Calculated properties

Compound	Symmetry	System	Theory	Remark	Result
Mn2Au3Si (manganese gold silicide)	Cmcm	-	r2SCAN	-	theoretical density 12.32 g/cm3; energy relative to competing phases 116 meV per atom; cohesive energy 3.73 eV atom⁻¹; N(EF) 0.30 per eV per atom
CsCr2OsO6 (cesium chromium osmium oxide)	P6322	-	r2SCAN+U	-	modulus of elasticity in shear 24 GPa; modulus of elasticity in tension 64 GPa
Zr2GeO6	C2/c	-	r2SCAN	-	theoretical density 6.01 g/cm3; energy relative to competing phases 23 meV per atom; cohesive energy 6.68 eV atom⁻¹
intermetallic Ti4Cr2AlSn	Pmmm	-	PBEsol+DMFT at 600 K with a fixed double counting	-	magnetic-ion contribution to the states at the poorer edge of the DMFT gap (0 if there is no gap or a wide band sets it) 0.00 %
MgZrSnO4 (magnesium zirconium tin oxide)	P21/c	-	r2SCAN+rVV10	-	volume per atom 13 Å³/atom
Sr7Ti2Ta4O21 (strontium titanium tantalum oxide)	P1	no spin	r2SCAN	-	E_f -3.3 eV atom⁻¹
LiCrB2O5(OH)	Cc	-	r2SCAN+U	-	E_f -2.2 eV atom⁻¹
Zn3AlSb3 (zinc aluminum antimonide)	P2/m	-	r2SCAN+rVV10	-	total magnetic moment per atom 0.0 Bohr magnetons per atom
AgMn4AsTe3	Pmm2	(001) surface	r2SCAN+rVV10	may be polar	γ_surf 0.2 J/m2
ZnAl2GeN4	Pmn21	-	r2SCAN	-	E_f -1.0 eV atom⁻¹
Ca3O2 (calcium oxide)	Cmcm	-	r2SCAN	the magnetic order is undecided	total magnetic moment per atom 0.0 Bohr magnetons per atom
Ba2Ti5O9	Pmm2	-	a test of r2SCAN+U's magnetic order (no splitting calculated)	not an altermagnet	average altermagnetic splitting ⟨ΔE⟩ from HSE06 0.000 eV